tetragonal La<sub>2</sub>Ni<sub>4</sub>AgSi<sub>3</sub> (No. 115), neutral antisite Si on the Ni sublattice (site 2 of 3), 30-atom supercell, referenced to the pure elements | SevenNet-l3i5 (machine-learned potential) | energy of formation 0.31 eV